AM05 predicts that neutral Ta on the vanadium site in TaV2Mn3 (P4/mmm) (simulation box of 24 atoms) has a density of states within about 0.4 eV of the Fermi energy of 0.514 states/eV per atom. GGA-PBEsol predicts that In2GaPSb2 (P3m1) has a bulk modulus of 51 GPa. r²SCAN predicts that the (100) surface of RhPt5 (Cmmm) (5.8 Å film) has a surface energy per unit area of 2.14 J m⁻². PET-OMAD-S (machine-learned potential) predicts that MgHgZn4Te6 (P3m1) has a bulk modulus of 44 GPa. r2SCAN+D3(BJ)+SOC gives the (110) surface of Ti8Ir2Ga (C2/m) (8.2 Å film) a density of states within about 0.2 eV of the Fermi energy of 1.015 states/eV per atom. optB88-vdW predicts that S substituting for C in 2H-SiC (P63mc) (1 in 18) has a reflectance (589 nm) of 11.28 %, a 589 nm refractive index of 2.000, a k (589 nm) of 0.129 and a k (193 nm) of 2.318. GGA-PBEsol gives a N-on-O substitution (2-fold site) in hexagonal lithium potassium sulfate (1 out of 24) a M_tot per cell of 1 Bohr magnetons and a highest spin moment of any atom of 0.440 Bohr magnetons. SevenNet-l3i5 (machine-learned potential) predicts that a (010)-oriented Sn5Se6 surface (C2/m) (18.4 Å thick layer) has a surface energy per unit area of 0.36 J m⁻². GGA-PBEsol predicts that a Ge-on-As substitution (site 1 of 2) in Y8SiAs4S3 (R-3m) (1 out of 8) has an energy of substitution of 1.27 eV. GGA-PBEsol gives a (311)-oriented L12 TiPt3 surface (7.1 Å thick layer) a density of states within about 0.2 eV of the Fermi energy of 0.705 states/eV per atom. HSE gives a (100)-oriented SrB2C2 surface (I4/mcm) (10.8 Å thick layer) a calculated band gap of 1.80 eV. r2SCAN+SOC predicts that a neutral Pd monovacancy (next to 8 Pd and 4 Ta) in TaPd7 (C2/m) (simulation box of 32 atoms) has a density of states within about 0.4 eV of the Fermi energy of 0.521 states/eV per atom.